Computed values

MgPd2Bi intermetallic in Fm-3m by DFT (r2SCAN) → interband contribution to ε_2 at 3 eV 14, interband contribution to ε_2 at 5 eV 5.2
Ag3AsSe4 in Pmn2_1 by r2SCAN+rVV10 → principal EFG component V_zz at the As site 0.45 ×10²¹ V/m², asymmetry parameter η of the As EFG tensor 0.80, size of the As NMR quadrupolar coupling C_Q 3.36 MHz, highest pure quadrupole resonance frequency of arsenic 1.85 MHz
RbCoVF6 (rubidium cobalt vanadium fluoride) in C2/c by r2SCAN+U → 4p-projected electron count per Rb site in the occupied bands 6.0, Rb 4p-band center vs. VBM (occupied states) -10.64 eV, 3d-projected electron count per Co site in the occupied bands 7.1, Co 3d-band center vs. VBM (occupied states) -2.94 eV, 3d-projected electron count per V site in the occupied bands 2.9, V 3d-band center vs. VBM (occupied states) -2.59 eV
K2InTe2 (potassium indium telluride) in Cmc2_1 by r2SCAN+rVV10 → electronic density of states N(E_F) with SO coupling 0.11 per eV per atom
KMgH2F in P4/mmm by DFT (r2SCAN) → average QTAIM atomic volume of K 18.1 Å³, average QTAIM atomic volume of Mg 5.4 Å³, average QTAIM atomic volume of H 12.5 Å³, average QTAIM atomic volume of F 14.8 Å³
Nb2AuN (niobium gold nitride) in Cmcm by DFT (r2SCAN) → real part of the dielectric function at 633 nm 0.48, Im(ε) at 633 nm 28
Cr2Mn3Al in P4/mmm by DFT (r2SCAN) → cell volume per atom 14.2 Å^3/atom
HfZrZn3 intermetallic in Cmcm by DFT (r2SCAN) → perceptual lightness L* 72, redness (a*) 0.00, b* 3, chroma C* 3
Hf2Zn2Ga intermetallic in C2/m by DFT (r2SCAN) → ħω_p 3.30 eV, Fermi velocity v_F (rms) 4.49 ×10⁵ m/s, product of resistivity and mean free path 21.3 ×10⁻¹⁶ Ω m², min. plasma freq. 2.83 eV, largest principal plasma frequency 3.89 eV, ρλ product along the best axis 16.3 ×10⁻¹⁶ Ω m²
LiEu2(CN2)I3 in Fd-3m, 151Eu Mössbauer spectrum by DFT (r2SCAN) → europium isomer shift referenced to EuF3 -13.8 mm/s, eQV_zz(Eu) -8.02 mm/s, principal EFG component V_zz at the Eu site -6.38 ×10²¹ V/m², asymmetry parameter η of the Eu EFG tensor 0.00
ZrAuZn3 in P21/m by DFT (r2SCAN) → position of the reflectivity dip 540 nm, dip reflectance 47 %
Ti4Cr4Si7 (titanium chromium silicide) in I4/mmm by DFT (r2SCAN) → principal EFG component V_zz at the Cr site -2.54 ×10²¹ V/m², asymmetry parameter η of the Cr EFG tensor 0.88, size of the Cr NMR quadrupolar coupling C_Q 9.22 MHz, highest pure quadrupole resonance frequency of chromium 5.17 MHz
HfGe(BO3)2 in R-3 by r2SCAN shifted to the HSE06 gap → static refractive index n(0) 1.99, ε_∞ 3.97, 589 nm refractive index 2.04, zero-frequency electronic birefringence Δn(0) 0.066, Δn(589 nm) 0.070, Abbe number 30
V4Mo3Pd intermetallic in P4/mmm by DFT (r2SCAN) → mean net atomic charge of V from Bader analysis 0.78 e, mean net atomic charge of Mo from Bader analysis -0.59 e, mean net atomic charge of Pd from Bader analysis -1.35 e
La3InO6 in Cmc21 by r2SCAN shifted to the HSE06 gap → photon energy hν at the 1 per micron onset of direct absorption 4.46 eV, computed onset energy in excess of the band gap E_g 0.18 eV, photon energy hν at the 10 per micron onset of direct absorption 4.92 eV, direct optical absorption coefficient α at λ = 589 nm 0.00 per μm, ideal PCE at 0.5 μm absorber thickness (direct transitions only) 0.0 %
RhBiSb (rhodium bismuth antimonide) in P2_1/c by DFT (r2SCAN) → position of the reflectivity dip 650 nm, dip reflectance 53 %